{"compound": "BaAuSbSe3", "space_group": "P2_1/m, #11", "method": "DFT (r2SCAN)", "density of states within about 0.4 eV of the Fermi energy [states/eV per atom]": 0.101}
{"compound": "Ga2Ti2O7 (010) surface", "space_group": "P2_1/c, #14", "system": "4.9 Å film", "method": "DFT (PBEsol)", "electron affinity (EA) [eV]": 4.19}
{"compound": "Na2LiRhH6", "space_group": "P-3m1", "system": "neutral Li interstitial, 60-atom cell", "method": "DFT (r2SCAN)", "largest displacement of a host atom [Å]": 1.524}
{"compound": "Pt5In2", "space_group": "Cccm, #66", "system": "neutral In-on-Pt antisite (site 1 of 3), 28-atom cell, Pt-rich", "method": "hybrid DFT (HSE06)", "remark": "doubtful: it includes the strain energy of another functional's geometry", "ΔE_f [eV]": 1.69}